Computed values

compound & symmetry & case & functional & result \\
\hline
y-yttrium disilicate & - & -2% uniaxial strain along [100] & PBEsol & strain energy per atom 1.726 meV per atom; uniaxial stress σ (positive in tension) -2.077 GPa \\
tetragonal Ba$_{2}$ScNbO$_{6}$ & P4/mmm, tetragonal & +2% uniaxial strain along [110] & PET-OMat-S (machine-learned potential) & strain energy per atom 3.988 meV per atom; uniaxial stress σ (positive in tension) 4.376 GPa \\
Cr2WMoN4 & P3m1 & -2.4% biaxial strain in the (0001) plane & PET-OMat-S (machine-learned potential) & strain energy per atom 21.82 meV per atom; average in-plane stress (tensile positive) -16.64 GPa \\
monoclinic YIn$_{2}$Cu$_{3}$O$_{6}$ & C2/m, monoclinic & +2.4% uniaxial strain along [001], other dimensions held & PBEsol & strain energy per atom 6.547 meV per atom; uniaxial stress σ (positive in tension) 6.418 GPa \\
orthorhombic AlGa$_{2}$N$_{3}$ & Cmc2$_{1}$, orthorhombic & +1.2% uniaxial strain along [010] & WC & strain energy per atom 1.423 meV per atom; uniaxial stress σ (positive in tension) 3.429 GPa \\
AgCu4Al5 & C2/m & +1.2% uniaxial strain along [010] & PET-OMat-S (machine-learned potential) & strain energy per atom 0.851 meV per atom; uniaxial stress σ (positive in tension) 1.554 GPa \\
orthorhombic TiCoSi & Pnma, orthorhombic & +1.2% shear strain between [100] and [010] & PET-OMAD-S (machine-learned potential) & strain energy per atom 0.737 meV per atom; τ$_{shear}$ 1.548 GPa \\
tetragonal tungsten trioxide & P4/ncc, tetragonal & +3% biaxial strain in the (100) plane & PBE & strain energy per atom 12.33 meV per atom; average in-plane stress (tensile positive) 5.048 GPa \\
orthorhombic Mo$_{4}$IrPt$_{3}$ & Pmm2, orthorhombic & -0.75% biaxial strain in the (001) plane & PET-MAD-S 1.6 (machine-learned potential) & strain energy per atom 2.823 meV per atom; average in-plane stress (tensile positive) -4.096 GPa \\
rhombohedral CdCoO$_{2}$ & R-3m, rhombohedral & +1.2% biaxial strain in the (0001) plane & PET-OMat-S (machine-learned potential) & strain energy per atom 2.200 meV per atom; average in-plane stress (tensile positive) 2.499 GPa \\
rhombohedral Zr$_{3}$Si$_{3}$N$_{8}$ & R3, rhombohedral & +2.4% biaxial strain in the (0001) plane, other dimensions held & PBEsol & strain energy per atom 13.65 meV per atom; average in-plane stress (tensile positive) 7.298 GPa \\
molybdenum diselenide (MoSe$_{2}$) & - & atomically thin sheet, +1.2% uniaxial strain in its plane, at right angles to a shortest lattice vector & PBEsol & strain energy per atom 1.379 meV per atom; uniaxial stress (tension positive) 1.315 N/m \\
Li2O & Fm-3m & -1.6% biaxial strain in the (111) plane & r2SCAN & strain energy per atom 2.924 meV per atom; average in-plane stress (tensile positive) -3.476 GPa \\
wurtzite ZnTe & P63mc & -3% uniaxial strain along [0001], other dimensions held & PET-OMat-S+D3(BJ) (machine-learned potential) & strain energy per atom 8.496 meV per atom; uniaxial stress σ (positive in tension) -3.269 GPa \\
monoclinic In$_{2}$GaAlO$_{6}$ & Cm, monoclinic & -3% biaxial strain in the (001) plane & PBEsol & strain energy per atom 15.16 meV per atom; average in-plane stress (tensile positive) -6.641 GPa \\
rhombohedral ZrTiN$_{2}$ & R-3m, rhombohedral & +1.6% biaxial strain in the (0001) plane, other dimensions held & SevenNet-l3i5 (machine-learned potential) & strain energy per atom 9.900 meV per atom; average in-plane stress (tensile positive) 8.765 GPa \\